First-principles data

compound  system  method  remark  adiabatic electron affinity (the anion is in loosely held pieces) [eV]  anion vertical detachment energy (the anion is in loosely held pieces) [eV]
gaseous CH2FBr  name: bromofluoromethane  CCSD(T)//ωB97X-D3(BJ)  not checked against measurements  0.67  3.59